Calculated properties

vacuum-separated ZrO$_2$ (001) slab containing 6 cation planes and constructed from the non-centrosymmetric orthorhombic structure (space group Pca2_1), P along c, 1×2 supercell, 2 × (OH⁻ on the P+ face, H⁺ on the P− face), 1 Al_Zr and 1 F_O per 53 Å² cell, dopants in the central layers by r2SCAN+rVV10 (remark: not checked against measurements) -> mean effective co-ordination number of aluminum 4.7, average Al–ligand distance in the first coordination shell 1.884 Å, avg. Al partial charge (Bader) 2.50 e, mean cation coordination number of F 2, average F–ligand distance in the first coordination shell 2.110 Å, avg. F partial charge (Bader) -0.79 e